DFT results

Calculations on BaCaPb in Pnma, #62 with r2SCAN+rVV10 yield a magnetic moment of 0.00 μB per atom. With hybrid DFT (HSE06), we obtain for Ba2SrMoO6 in I4/m, #87 a magnetic moment of 0.00 μB per atom. With r2SCAN+U, we obtain for AgNiO2 in P21/c (remark: the magnetic order is undecided) a magnetic moment of 0.25 μB per atom. With DFT (PBE), we obtain for Rb2PbO3 in Cmc21 a magnetic moment of 0.00 μB per atom. With r2SCAN+rVV10, we obtain for CsKSe in P-62m, #189 a magnetic moment of 0.00 μB per atom. With DFT (PBE), we obtain for SmIr in Pm-3m, #221 (remark: 4f moments left out) a magnetic moment of 0.00 μB per atom. With r2SCAN+rVV10, we obtain for mercurous bromide (HgBr) in I4/mmm, #139 a magnetic moment of 0.00 μB per atom. With DFT (PBE), we obtain for Mn2NiPt in I4/mmm, #139 a magnetic moment of 0.00 μB per atom. Calculations on CsCaFeTe3 in Cmcm, #63 with r2SCAN+rVV10 yield a magnetic moment of 0.00 μB per atom. Calculations on FeV2Se4 in Cm with hybrid DFT (HSE06) yield a magnetic moment of 0.00 μB per atom. With r2SCAN+rVV10, we obtain for RbGd3O4F2 in P2_1/m, #11 (remark: the magnetic order is undecided) a magnetic moment of 0.00 μB per atom. With r2SCAN+rVV10, we obtain for RaBa2Cl6 in P-3m1, #164 a magnetic moment of 0.00 μB per atom. With DFT (r2SCAN), we obtain for Rb2BaPa2O7 in I4/mmm, #139 a magnetic moment of 0.00 μB per atom. Calculations on lead hafnate (PbHfO3) in Imma, #74 with DFT (PBE) yield a magnetic moment of 0.00 μB per atom. With DFT (r2SCAN), we obtain for CoFeF7 in Imma, #74 a magnetic moment of 0.00 μB per atom. Calculations on vacancy-ordered double perovskite cesium hexabromoplatinate with DFT (r2SCAN) yield a magnetic moment of 0.00 μB per atom. Calculations on LiInGe in P6_3mc, #186 with DFT (r2SCAN) yield a magnetic moment of 0.00 μB per atom. Calculations on LiMoO2 in Fd-3m, #227 with r2SCAN+U+rVV10 yield a magnetic moment of 0.00 μB per atom. Calculations on SrCuN in P-6m2, #187 with DFT (r2SCAN) yield a magnetic moment of 0.00 μB per atom. Calculations on Ba2NdZn6 in Imma, #74 with DFT (r2SCAN) (remark: 4f moments left out) yield a magnetic moment of 0.00 μB per atom. Calculations on silver selenide (Ag2Se) in Cmce, #64 with DFT (r2SCAN) yield a magnetic moment of 0.00 μB per atom. With r2SCAN+rVV10, we obtain for ordered Cs0.5K0.5AuCl3 in I-4m2, #119 a magnetic moment of 0.00 μB per atom. With r2SCAN+U, we obtain for K3FeF6 in Fm-3m, #225 (remark: the magnetic order is undecided) a magnetic moment of 0.00 μB per atom. Calculations on perovskite potassium nickel trifluoride in Pm-3m, #221 with r2SCAN+U+rVV10 yield a magnetic moment of 0.00 μB per atom. Calculations on Fe8B12O29 in P-43m, #215 with r2SCAN+U yield a magnetic moment of 0.00 μB per atom. With DFT (r2SCAN), we obtain for Sr3Au8Sn3 in C2/m, #12 a magnetic moment of 0.00 μB per atom. With DFT (r2SCAN), we obtain for Mg4N2S in P2/m, #10 a magnetic moment of 0.00 μB per atom. With DFT (PBE), we obtain for MnO3Cl in Cmc2_1, #36 a magnetic moment of 0.00 μB per atom. With DFT (PBE), we obtain for YTi2Ga4 in I4/mmm, #139 a magnetic moment of 0.00 μB per atom. Calculations on Al2TaO5F in Pmn2_1, #31 with r2SCAN+D4 yield a magnetic moment of 0.00 μB per atom. With optB86b-vdW, we obtain for SnBrCl in Amm2, #38 a magnetic moment of 0.00 μB per atom. Calculations on TlInAl2Te4 in I422, #97 with r2SCAN+rVV10 yield a magnetic moment of 0.00 μB per atom.